DFT results

Al1 P1 (No. 203) / r2SCAN / theoretical smallest valence-to-conduction band separation at the same k-point: 2.14 eV; vs observed: Al1 P1 (zincblende, F-43m): smallest direct gap = 3.62 eV (298 K)
Au1 Ba2 I3 (No. 11) / r2SCANh / theoretical smallest valence-to-conduction band separation at the same k-point: 2.30 eV / theoretical fundamental gap including spin–orbit effects: 2.27 eV / density: 5.93 g/cm^3